Calculations on the vapor-phase elimination of atomic I from SeI3 to give SeI2 with r²SCAN-D4//ωB97X-D3(BJ) (remark: not checked against measurements) yield a dissociation energy at 0 K of 0.71 eV.